First-principles data

cubic AgBa₂O₆I (Fm3̄m, no. 225) by MACE-MPA-0 (machine-learned potential) => formation energy -1.6 eV/atom
AlBAs₂, isolated sheet, in the unit cell of AlBP₂ by DFT-HSE06 => electron affinity 3.2 eV